First-principles data

Task: estimate the DFT-PBEsol result for Zn3Be2Se3Te2 [Cm].
Answer: heat of formation -0.55 eV/atom